DFT results

Si (space group Ia-3), As substituting for Si, 1 in 64; DFT (r2SCAN); substitutional energy 0.35 eV
MgCd3Zn2O6 (space group No. 6), antimony at the magnesium position (Sb_{Mg}), 1 of 4 replaced; SevenNet-0 (machine-learned potential); substitutional energy 3.04 eV